{"compound": "Cu2ZnO4", "space_group": "R3m", "system": "neutral O vacancy (site 1 of 4), 28-atom cell", "method": "r2SCAN meta-GGA", "mean radial displacement of the defect's first coordination shell (positive outward) [angstrom]": 0.168, "displacement d_max of the most displaced host atom [angstrom]": 0.508}
{"compound": "CaMg₂Au₂", "space_group": "P4/mmm", "system": "point defect V_Ca (q = 0), 30-site supercell, all Δμ = 0 relative to the elemental phases", "method": "GGA-PBEsol", "formation enthalpy [eV]": 3.08}
{"compound": "Pt2S3Se", "system": "neutral S vacancy (site 1 of 3) in a sheet, 36-atom cell", "method": "WC", "remark": "doubtful", "electron affinity χ [eV]": 4.87}
{"compound": "Y₄Ag₃Ga", "space_group": "R3̄m", "method": "rMS-RPBEl", "density of states within about 0.4 eV of the Fermi energy [states/eV per atom]": 0.737}
{"compound": "ordered MgSe₀.₈Te₀.₂", "space_group": "I4̄m2", "system": "(100) slab, d_slab = 6.4 Å", "method": "HSE12s", "theoretical smallest valence-to-conduction band gap at the same k-point [eV]": 2.851}
{"compound": "ordered Sn₀.₁₂₅Ge₀.₂₅Si₀.₆₂₅", "space_group": "Pm", "system": "point defect C_Ge (next to 3 Si and 1 Sn), substitution level 1/8", "method": "r2SCAN meta-GGA", "theoretical widest band gap in the vicinity of the Fermi level [eV]": 0.263, "theoretical HOMO-LUMO gap [eV]": 0.263}
{"compound": "Sn₂Te₂Se", "space_group": "R3̄m", "system": "freestanding sheet, 1 ML", "method": "optB86b-vdW", "remark": "doubtful: it includes the strain energy of another functional's geometry", "formation enthalpy [eV atom⁻¹]": -0.21}
{"compound": "cubic titanium trialuminide", "system": "(111) slab, d_slab = 4.6 Å", "method": "PET-OMAD-S (machine-learned potential)", "surface energy per unit area [J/m²]": 1.37}
{"compound": "Rh₂Ni₃", "space_group": "Immm", "system": "(001) slab, d_slab = 19.2 Å", "method": "SOGGA", "remark": "doubtful: it includes the strain energy of another functional's geometry", "surface energy per unit area [J/m²]": 2.61}
{"compound": "Y₂PtTe", "system": "slab cut parallel to the (112̄0) plane, ~10 Å thick, indexed on the ordered crystal's axes, outermost Pt replaced by Ir", "method": "r2SCAN meta-GGA", "density of states within about 0.2 eV of the Fermi energy [states/eV per atom]": 0.582}
{"compound": "Rb₅AgO₂Te", "space_group": "P4/mmm", "system": "point defect Pb_Ag, substitution level 1/4", "method": "r2SCAN meta-GGA", "a [angstrom]": 5.699, "c-axis length [angstrom]": 9.579, "average of the 2 shortest interatomic distances from the doping site [angstrom]": 2.141, "relative change in mean atomic volume [%]": 1.263}
{"compound": "MgLa₅Sc₂", "space_group": "I4mm", "system": "point defect Sc_Mg (q = 0), 32-atom supercell", "method": "GGA-PBEsol", "density of states within about 0.4 eV of the Fermi energy [states/eV per atom]": 1.343}
{"compound": "Y3GaO", "space_group": "Cmcm", "method": "HSE06 hybrid DFT", "theoretical VBM–CBM gap [eV]": 0.00}
{"compound": "YTeBr", "space_group": "Pmmn", "system": "freestanding sheet, 1 ML", "method": "rVV10", "electron affinity χ [eV]": 4.24}
{"compound": "Ge₂SbPTe₆", "space_group": "Pm", "method": "rev-vdW-DF2", "density of states within about 0.4 eV of the Fermi energy [states/eV per atom]": 0.493, "ΔE_mix vs. P21/m GeSbTe₃ and P21/m GePTe₃ [meV per atom]": 11.67}
{"compound": "BiInS3", "space_group": "Pnma", "system": "(001) surface, 19.5 Å film", "method": "r2SCAN meta-GGA", "surface energy per unit area [J/m²]": 0.13}